First-principles data

| Crystal | Functional | net magnetic moment μ [Bohr magnetons per atom] |
|---|---|---|
| half-Heusler TmPtSb | HSE12s | 0.66 |